MgB2C2 (Pnnm) was studied in SCAN0, where its calculated smallest direct gap equals 3.481 eV. Within r2SCAN0, Al2YSc2N5 (R3m) is found to have an average volume per atom of 10.6 Å3/atom. MoNiMn2O6 (R3) was studied in MACE-MPA-0 (machine-learned potential), where its lowest q = 0 optical phonon frequency ν_opt (minus sign if imaginary) equals -137.7 cm-1. CaCr2As2 (P-3m1) was studied in PET-OMat-S (machine-learned potential) (remark: not the ground state), where its VRH shear modulus G equals 28.74 GPa, its Young's modulus (Voigt–Reuss–Hill average) equals 71.83 GPa, its c11 equals 71.41 GPa, its c12 equals 28.40 GPa, its c13 equals 32.60 GPa and its c33 equals 109.5 GPa. CsZn2GaSe4 (I222) was studied in PBEsol, where its CBM effective mass equals 0.25 m_e. CdI2-type HfS2 was studied in rVV10, where its average volume per atom equals 22.7 Å3/atom. PdFe4V (F-43m) (on the lattice of NbFe4Pd) was studied in MACE-MPA-0 (machine-learned potential), where its lowest q = 0 optical phonon frequency ν_opt (minus sign if imaginary) equals 136.7 cm-1. Within r2SCAN+rVV10, NiIr2 (P-3m1) (-2% uniaxial strain along [11-20]) is found to have a DOS within ~0.2 eV of EF of 1.077 states/eV per atom, an average vF of 4.504 10⁵ m/s, a spin polarisation near the Fermi level of -22.84 %, a highest spin moment of any atom of 0.525 μB, an E_strain of 8.996 meV per atom and a uniaxial tensile stress (negative in compression) of -11.44 GPa. Zn3SnSSe3 (Pmm2) was studied in r2SCAN, where its average volume per atom equals 24.9 Å3/atom. ZnHgBeS3 (Imm2) was studied in r2SCAN+D4, where its calculated smallest direct gap equals 1.739 eV. Within r2SCANh, InAl2NAs2 (P3m1) (-0.5% biaxial strain in the (0001) plane) (remark: doubtful: the k-mesh, or the interpolation on it, may be too coarse) is found to have a calculated smallest direct gap of 0.217 eV. Within HSE06, Ni6TiHf (P-6m2) is found to have a VRH shear modulus G of 83.81 GPa, a Young's modulus (Voigt–Reuss–Hill average) of 220.9 GPa, a c11 of 340.6 GPa, a c12 of 139.4 GPa, a c13 of 122.8 GPa and a c33 of 365.9 GPa. Ni5Sn (R32) was studied in MACE-MPA-0 (machine-learned potential), where its K0 equals 172 GPa. Within r2SCAN, Ga2CaSiN4 (I-42m) (at 3 GPa) is found to have an ε(0) of 11.1. CuCaSiGe2 (I4mm) was studied in LDA, where its DOS within ~0.2 eV of EF equals 0.235 states/eV per atom. Within LDA, RbCsSe (F-43m) is found to have an average volume per atom of 42.2 Å3/atom.